Computed values

## Mg3CdTe4 in P-43m, Rh on Cd's site, an ordered alloy, with the pure elements as reservoirs
rev-vdW-DF2 with HSE06 band edges results
remark: not checked against measurements
ΔHf (EF = E_VBM + Eg/2): 2.47 eV
most stable charge state with the Fermi level at midgap: 0.00 e

## rhombohedral bismuth telluride, Bi-site Hf, with the pure elements as reservoirs
rev-vdW-DF2 with HSE06 band edges results
remark: not checked against measurements
ΔHf (EF = E_VBM + Eg/2): -1.28 eV
most stable charge state with the Fermi level at midgap: 1 e

## ordered Hf0.5Zr0.5O2 in P-1, No. 2, Hf-site Li, an ordered alloy, with the pure elements as reservoirs
DFT-HSE06 results
remark: a hybrid suits this metal reservoir poorly; not checked against measurements
ΔHf (EF = E_VBM + Eg/2): 7.53 eV
most stable charge state with the Fermi level at midgap: -3 e
ΔEf(q = +1) with the Fermi energy at the VBM: 9.14 eV
ΔEf(q = 0) with the Fermi energy at the VBM: 10.69 eV
ΔEf(q = -1) with the Fermi energy at the VBM: 12.28 eV
ΔEf(q = -3) with the Fermi energy at the VBM: 15.71 eV

## GaAlSb2 in P-4m2, Cu on Al's site, an ordered alloy, with the pure elements as reservoirs
r²SCAN+rVV10 with HSE06 band edges results
remark: not checked against measurements
ΔHf (EF = E_VBM + Eg/2): 1.53 eV
most stable charge state with the Fermi level at midgap: -2 e

## BiSbTe3 in P2/m, No. 10, W interstitial defect, an ordered alloy, with the pure elements as reservoirs
r²SCAN+rVV10 with HSE06 band edges results
remark: an unsure finite-size correction; a lower state may be missing; not checked against measurements
ΔHf (EF = E_VBM + Eg/2): 2.90 eV
most stable charge state with the Fermi level at midgap: 2 e